Simulation summary

the scheelite-type HfGeO₄ (101) surface (13.2-Å-thick slab) was studied in LDA, where its conduction band minimum below the vacuum level equals 3.08 eV.
Within HISS, the (001) surface of KGaSe2 [C2/c] (21.4 Å film) is found to have a conduction band minimum below the vacuum level of 2.43 eV.
Within LDA, the SrRhAs (001) surface [P2₁3] (13.0-Å-thick slab) is found to have a density of states within about 0.2 eV of the Fermi energy of 0.525 states/eV per atom.
Within HSE03, the hcp Ba (101̄0) surface [P6₃/mmc] (15.0-Å-thick slab) (remark: doubtful: it includes the strain energy of another functional's geometry) is found to have a surface energy γ of 0.34 J/m^2.